Computed values

The band of the O-H stretch of hydrogen-bonded OH bonded to Si (the 2nd highest in wavenumber of 3 such; one mode per cell) at the reacting site after the step O-H* + Si(nPr)(OMe)3 → O-Si(OMe)3* + C3H8 on α-cristobalite SiO₂(101) with a single-silanol density of 4.9 nm⁻² (lateral cell size 1.6 nm²) was studied in rev-vdW-DF2 (remark: not checked against measurements; the product may have lower forms), where its IIR per cell (E ⊥ surface) equals 130 km/mol.